{"formula": "Fe", "sg": "Im-3m", "case": "cleavage along a (110) plane doped with Sb at Fe sites, 4.55 Sb per nm² or 1 per 4 primitive cells of the plane, neutral cell, cut between atomic planes 1.97 Å apart", "xc": "DFT (PBEsol)", "remark": "not checked against measurements", "change in rigid work of separation per Sb atom relative to the pure crystal [eV]": -1.81, "theoretical cohesive strength for rigid-block separation [GPa]": 32.4, "peak traction change Δσ_max/σ_max,0 relative to the pure crystal [%]": -19.9}
{"formula": "Cu", "sg": "Fm-3m", "case": "cleavage along a (111) plane doped with Sb at Cu sites, 4.52 Sb per nm² or 1 per 4 primitive cells of the plane, neutral cell, cut between atomic planes 2.06 Å apart", "xc": "PBEsol on rescaled r²SCAN geometries", "remark": "not checked against measurements", "change in rigid work of separation per Sb atom relative to the pure crystal [eV]": -1.44, "ideal cleavage strength (rigid separation, estimated at the opening where the r2SCAN stress peaks) [GPa]": 17.0, "relative change in peak traction compared with the pure crystal, estimated at the r2SCAN peak opening [%]": -28.5}
{"formula": "Co", "sg": "P63/mmc", "case": "cleavage along a (0001) plane doped with Sb at Co sites, 4.78 Sb per nm² or 1 per 4 primitive cells of the plane, neutral cell, cut between atomic planes 1.98 Å apart", "xc": "r²SCAN+rVV10 on rescaled PBEsol geometries", "remark": "not checked against measurements", "change in rigid work of separation per Sb atom relative to the pure crystal [eV]": -1.72, "maximum traction under rigid separation (estimated at the PBEsol peak-traction opening) [GPa]": 27.2, "peak traction change Δσ_max/σ_max,0 relative to the pure crystal (estimated at the PBEsol peak opening) [%]": -26.1}
{"formula": "Al", "sg": "Fm-3m", "case": "cleavage through a sheet of Sb on Al sites in the (111) plane, 3.63 Sb per nm² or 1 per 4 primitive cells of the plane, neutral cell, cut between atomic planes 2.30 Å apart", "xc": "RPBE on rescaled r²SCAN geometries", "remark": "not checked against measurements", "change in rigid work of separation per Sb atom relative to the pure crystal [eV]": -0.74, "ideal cleavage strength (rigid separation, estimated at the opening where the r2SCAN stress peaks) [GPa]": 7.78, "relative change in peak traction compared with the pure crystal, estimated at the r2SCAN peak opening [%]": -28.0}